Simulation summary

Calculations on an O atom (bonded to 3 In at 2.02 to 2.11 Å) in amorphous InGaZnO4 (cooled at 270 K/ps) (defect-free, quenched sample 6) with LAK on r2SCAN geometries (remark: such values missed their lab check; a learned potential made the glass) yield a quadrupole coupling C_Q of ¹⁷O of 4.29 MHz. Calculations on an O atom (bonded to 3 In at 2.10 to 2.13 Å) in amorphous In-Ga-Zn oxide (In:Ga:Zn = 10:1:1) (defect-free, quenched sample 4) with HSE06 on r2SCAN geometries (remark: such values missed their lab check; a learned potential made the glass) yield a quadrupole coupling C_Q of ¹⁷O of 3.58 MHz. Calculations on an O atom (bonded to 3 Ga; 2.63 Å from the defect) at interstitial H (charge -1; as H on metal; nearest metals Ga at 1.6 Å, Ga at 2.1 Å, Ga at 2.8 Å, Ga at 2.8 Å and Ga at 3.5 Å) in Ga2O3 (amorphous) with HSE06 on r2SCAN geometries (remark: such values missed their lab check; a learned potential made the glass; usually not the lowest form at this charge) yield a quadrupole coupling C_Q of ¹⁷O of 6.72 MHz. With LAK on r2SCAN geometries, we obtain for an O atom (bonded to 1 In and 3 Zn at 1.92 to 2.14 Å) in amorphous mixed oxide of indium, gallium and zinc in the atomic proportions 3:1:2 (defect-free, melt-quenched sample 3) (remark: such values missed their lab check; a learned potential made the glass) a quadrupole coupling C_Q of ¹⁷O of 1.81 MHz. With HSE06 on r2SCAN geometries, we obtain for an O atom (bonded to 2 In and 2 Zn; 2.81 Å from the defect) at interstitial H (charge -1; as H on metal; nearest metals Zn at 1.7 Å, In at 2.0 Å, Zn at 2.5 Å, Ga at 3.1 Å and Zn at 3.1 Å) in amorphous mixed oxide of indium, gallium and zinc in the atomic proportions 1:1:2 (remark: such values missed their lab check; a learned potential made the glass; usually not the lowest form at this charge) a quadrupole coupling C_Q of ¹⁷O of 0.92 MHz. With LAK on r2SCAN geometries, we obtain for an O atom (bonded to 1 In, 1 Ga and 2 Zn at 1.87 to 2.25 Å) in amorphous mixed oxide of indium, gallium and zinc in the atomic proportions 2:2:1 (defect-free, melt-quenched sample 6) (remark: such values missed their lab check; a learned potential made the glass) a quadrupole coupling C_Q of ¹⁷O of -2.50 MHz. Calculations on an O atom (bonded to 3 In and 1 Zn at 1.99 to 2.28 Å) in amorphous In-Ga-Zn oxide (In:Ga:Zn = 2:1:1) (defect-free, quenched sample 6) with r2SCAN with semicore states (remark: such values missed their lab check; a learned potential made the glass) yield a quadrupole coupling C_Q of ¹⁷O of -2.23 MHz. With r2SCAN, we obtain for an O atom (bonded to 1 In and 3 Zn; 2.88 Å from the defect) at an O vacancy holding one H (charge -1; as H on metal; the missing O was bonded to 1 In and 3 Zn; nearest metals Zn at 2.0 Å, Zn at 2.1 Å, Zn at 2.4 Å, In at 2.5 Å and Zn at 3.1 Å) in amorphous ternary oxide containing indium and zinc in a mole ratio of 1 to 3 (remark: such values missed their lab check; a learned potential made the glass; it may ionize in a larger cell; metals trap two of the electrons, and in HSE06 such forms are almost never as stable as charge +1; includes a lasting rearrangement of the glass) a quadrupole coupling C_Q of ¹⁷O of -1.34 MHz and a field-gradient asymmetry η of 0.21. With HSE06 on r2SCAN geometries, we obtain for an O atom (bonded to 2 In and 1 Ga; 2.70 Å from the defect) at interstitial H (charge -1; as a hydroxyl; nearest metals Ga at 2.5 Å, Ga at 2.6 Å, Ga at 2.6 Å, Ga at 2.6 Å and In at 2.6 Å) in amorphous mixed oxide of indium, gallium and zinc in the atomic proportions 1:2:1 (remark: such values missed their lab check; a learned potential made the glass; metals trap two of the electrons, and in HSE06 such forms are almost never as stable as charge +1) a quadrupole coupling C_Q of ¹⁷O of 4.19 MHz. Calculations on an O atom (bonded to 1 In, 1 Ga and 1 Zn; 3.52 Å from the defect) at an O vacancy (charge 0; the missing O was bonded to 2 In, 1 Ga and 1 Zn; nearest metals Ga at 1.6 Å, In at 1.7 Å, Zn at 2.1 Å, In at 2.5 Å and In at 3.5 Å) in amorphous mixed oxide of indium, gallium and zinc in the atomic proportions 2:3:1 with r2SCAN (remark: such values missed their lab check; a learned potential made the glass) yield a quadrupole coupling C_Q of ¹⁷O of 4.97 MHz and a field-gradient asymmetry η of 0.76. With HSE06 on r2SCAN geometries, we obtain for an O atom (bonded to 2 Ga and 2 Zn; 2.84 Å from the defect) at interstitial H (charge +1; as a hydroxyl; nearest metals Zn at 2.4 Å, Ga at 2.6 Å, Ga at 2.6 Å, Zn at 2.8 Å and Zn at 2.8 Å) in amorphous ternary oxide containing gallium and zinc in a mole ratio of 5 to 1 (remark: such values missed their lab check; a learned potential made the glass) a quadrupole coupling C_Q of ¹⁷O of 3.21 MHz. Calculations on an O atom (bonded to 2 Ga and 1 Zn; 3.58 Å from the defect) at an O vacancy (charge 0; the missing O was bonded to 2 Ga and 1 Zn; nearest metals Ga at 1.4 Å, Zn at 1.8 Å, Ga at 2.1 Å, Ga at 3.3 Å and Zn at 3.3 Å) in amorphous Ga-Zn oxide (Ga:Zn = 1:1) with LAK on r2SCAN geometries (remark: such values missed their lab check; a learned potential made the glass) yield a quadrupole coupling C_Q of ¹⁷O of 5.55 MHz.